First-principles data

MN15-L run on AlGa2NP2 in I-4m2, #119, (001)-plane biaxial strain: -3.6%, cell clamped out of plane finished: computed E_gap = 0.93 eV
DFT-HSE06 run on NiHfSi in P4/nmm, #129 finished: softest optical mode frequency at q = 0 (negative if unstable) = 111.2 cm^-1
PBEsol+DMFT run on VWC2 in Amm2, #38 finished: largest screened d-shell local moment in the paramagnetic phase = 0.270 μB, max. d-shell μ_inst = 1.749 μB, quasiparticle mass enhancement = 1.198
DFT-PBEsol run on Mg2LaCuP3 in P63/mmc (remark: without LO-TO splitting) finished: highest phonon wavenumber at q = 0 (without LO–TO splitting) = 380 cm^-1
DFT-HSE06 run on TlYSSe in P-6m2, #187, -1.2% axial strain in the [0001] direction (remark: without LO-TO splitting) finished: highest phonon wavenumber at q = 0 (without LO–TO splitting) = 285 cm^-1
sX-LDA run on rock-salt gallium nitride in Fm-3m, #225, -1% axial strain in the [001] direction finished: computed minimum direct energy gap = 3.631 eV; vs observed: unstrained GaN (wurtzite, P63mc): band gap 3.4 eV (at Γ)
DFT (LDA) run on HgCu2SiSe2Te2 in Fmm2, #42 (remark: doubtful: the gap is so narrow that the bands may be crossed or inverted) finished: computed E_gap = 0.07 eV
DFT-HSE06 run on TiPtAg in I4mm finished: softest optical mode frequency at q = 0 (negative if unstable) = 129.2 cm^-1